First-principles data

Compound; Symmetry; Theory; Remark; Mixing energy relative to Fe3Pt and Cu3Pt in the Pm-3m structure [meV/atom]
Fe2CuPt; P4/mmm; PBEsol; doubtful: the cell and its end members may not have kept one structure; 4.996
FeCu2Pt; P4/mmm; MACE-MPA-0 (machine-learned potential); doubtful: the cell and its end members may not have kept one structure; 75.81